NH4CoPO4·H2O (Pmn21), (100) surface, ending in O over 2 H, from the bulk band edges | r2SCAN+U+rVV10 | electron affinity (EA) 2.7 eV